DFT results

C54 TiGe2 (space group Fddd), dilute Sn solute; r²SCAN (remark: it replaces Ge); heat of solution ΔH_sol at the solubility limit: 0.64 eV; volume change: 8.0 Å³ per solute atom
wurtzite ZnO (space group No. 186), copper atom occupying a zinc lattice site (Cu_Zn); HSE; 300 K emission peak width (FWHM) for capture of a CBM electron by the +1 charge state: 0.53 eV
Sr0.114Ba0.886O2 (space group No. 139), random alloy; r²SCAN; V/N: 16.3 A^3/atom
Mg2CdSeS2 (space group No. 36), antisite selenium on the sulfur sublattice (Se_S), in the growth that favours it most; r2SCAN+rVV10 with HSE06 band edges; formation energy at the VBM for charge state 0: -0.10 eV